Cs6TaNbPo8 in P-43m; LAK; CBM effective mass 0.79 m_0
La2Bi2O4I3Br in I4mm; vdW-DF-C09; CBM effective mass 0.25 m_0
Ga4TeSeS2 in Pm; r2SCAN+D3(BJ)-ATM; CBM effective mass 0.30 m_0
Ba2Sr3Ta4O15 in P3m1; DFT (r2SCAN); CBM effective mass 0.84 m_0